Simulation summary

crystal & space group & system & theory & remark & result \\
\hline
orthorhombic Sb$_2$Se$_3$ & - & substitutional tantalum on the antimony site, 4c Wyckoff site, 5 Se neighbors, mean distance 2.84 Å & DD-RSH-CAM & unreliable, as a larger cell changes the relaxation energy greatly & relaxation energy for hole capture in charge state +1 0.09 eV; ⟨ħω⟩ (h⁺ capture, initial q = +1) 19 meV \\
wurtzite GaN & #186 & substitutional beryllium on the gallium site neighboring substitutional magnesium on the gallium site, total magnetization (μB): 1 for q = -1, 0 for q = -2 & HISS & the pair isn't bound at some charges; such values missed their lab check & lattice relaxation energy in charge state -1, starting from the relaxed structure of charge state -2 0.75 eV; dimensionless Huang–Rhys coupling constant S for the defect relaxing in charge state -1 from its charge -2 geometry 16; effective phonon frequency ħΩ for charge state -1 in the -1/-2 configuration coordinate diagram 44 meV; lattice relaxation energy in charge state -2, starting from the relaxed structure of charge state -1 0.89 eV; dimensionless Huang–Rhys coupling constant S for the defect relaxing in charge state -2 from its charge -1 geometry 16; effective phonon frequency ħΩ for charge state -2 in the -1/-2 configuration coordinate diagram 50 meV \\